r2SCAN predicts that ZrMo2O5 (P1) has a formation energy with respect to competing phases of 109 meV atom⁻¹. r²SCAN+U gives FeRu(BO3)2 (R-3) a formation energy with respect to competing phases of 45 meV atom⁻¹. r²SCAN+rVV10 predicts that BiTeS4 (P1) has a formation energy with respect to competing phases of 46 meV atom⁻¹. r²SCAN+rVV10 gives Mg3SiPN5 (P21) a formation energy with respect to competing phases of 31 meV atom⁻¹. r²SCAN+rVV10 gives AuTaSbS5 (P-1) a formation energy with respect to competing phases of 63 meV atom⁻¹ and an E_coh per atom of 4.32 eV per atom. r2SCAN gives FePd2Ge3 (Pnma) a formation energy with respect to competing phases of 52 meV atom⁻¹ and a D(EF) of 0.27 per eV per atom. r²SCAN+rVV10 gives Ni3PdSb3 (R-3m) a formation energy with respect to competing phases of 25 meV atom⁻¹. r²SCAN+rVV10 gives Fe3Ni3Sb4 (Pm) a formation energy with respect to competing phases of 18 meV atom⁻¹ and a D(EF) of 0.49 per eV per atom. r2SCAN predicts that V3W5Cu2 (P4/nmm) has a formation energy with respect to competing phases of 21 meV atom⁻¹. r2SCAN predicts that Co2Ni4B (P21/c) has a formation energy with respect to competing phases of 39 meV atom⁻¹ and a D(EF) of 0.70 per eV per atom. r2SCAN predicts that SnSi5 (P2/m) has a formation energy with respect to competing phases of 47 meV atom⁻¹ and a D(EF) of 0.06 per eV per atom. r2SCAN gives VW (Pm-3m) a formation energy with respect to competing phases of 3 meV atom⁻¹ and a D(EF) of 0.86 per eV per atom. r2SCAN gives Ba3Fe2B4C4AsP (Aea2) a formation energy with respect to competing phases of 114 meV atom⁻¹ and a D(EF) of 0.08 per eV per atom. r²SCAN+rVV10 predicts that NiBSb2 (P-4m2) has a formation energy with respect to competing phases of 104 meV atom⁻¹ and an E_coh per atom of 4.25 eV per atom. r2SCAN predicts that BaBe5P4 (I-4m2) has a formation energy with respect to competing phases of 14 meV atom⁻¹. r2SCAN predicts that Co3Ni3Cu (P2/m) has a formation energy with respect to competing phases of 16 meV atom⁻¹ and a D(EF) of 0.66 per eV per atom. r²SCAN+rVV10 gives RuVO5 (P2/c) a formation energy with respect to competing phases of 10 meV atom⁻¹. r2SCAN gives Y6O8(O2) (C2/m) a formation energy with respect to competing phases of 53 meV atom⁻¹ and an E_coh per atom of 6.90 eV per atom. r²SCAN+rVV10 gives ZnGe2Sb2 (C2/m) a formation energy with respect to competing phases of 57 meV atom⁻¹ and a D(EF) of 0.05 per eV per atom. r2SCAN gives Be3SiB2 (P31) a formation energy with respect to competing phases of 17 meV atom⁻¹. r2SCAN predicts that BaGa2MoS6 (Pc) has a formation energy with respect to competing phases of 50 meV atom⁻¹. r²SCAN+rVV10 predicts that ScIrSbTe5 (C2/m) has a formation energy with respect to competing phases of 57 meV atom⁻¹. r2SCAN gives MgInSiN3 (C2221) a formation energy with respect to competing phases of 77 meV atom⁻¹ and an E_coh per atom of 4.73 eV per atom. r²SCAN+U predicts that CuRu2O6 (Pbcn) has a formation energy with respect to competing phases of 9 meV atom⁻¹.